DFT results

At the PET-MAD-S 1.6 (machine-learned potential) level, ZrTiMo2Si2 (space group Pmn21) shows an energy of formation of -0.72 eV per atom.